DFT (PBEsol) gives CdGeNSb in P3m1 a mean atomic volume of 22 Å3/atom. revPBE predicts that SrMgS2 in R-3m has a mean atomic volume of 23 Å3/atom. PET-OMat-S (machine-learned potential) gives Pb2SnS3 in P-3m1 a mean atomic volume of 26 Å3/atom. PBE+U gives Rb3MnNiO4 in Cmcm a mean atomic volume of 19 Å3/atom.